Computed values

[HSE06 + transition-state theory with a kT/h prefactor] threefold-coordinated Si with a dangling bond and three Si neighbours near the interface of SiO₂ with Si₀.₇₅Ge₀.₂₅(001) pseudomorphically strained to Si, 0.8 Å into the Si0.75Ge0.25 from interface 2, total charge 0, reaction: Si-F → bare Si + F in a nearby bond (remark: one path at one site in one model; the bonds that change differ from those named; not checked against measurements): log₁₀ of the forward reaction rate constant, s⁻¹, at 125 °C = -19.5, log₁₀ of the forward reaction rate constant, s⁻¹, at 400 °C = -6.0